Simulation summary

Task: estimate the r2SCAN meta-GGA result for cubic perovskite CsHgF₃ (Pm3̄m).
Answer: computed direct gap Eg^dir 3.45 eV

Q: What does r²SCAN+rVV10 give for Hg₂CdO₃ (Ama2)?
A: The computed direct gap Eg^dir is 1.36 eV.

Q: What does HSE06 hybrid DFT give for RbSr2Ta3O10 (P4/mmm)?
A: The computed direct gap Eg^dir is 3.91 eV.

Q: What does r²SCANh give for Cs2PbF6 (Fm-3m)?
A: The computed direct gap Eg^dir is 5.69 eV and the crystallographic density Dx is 4.94 g/cc.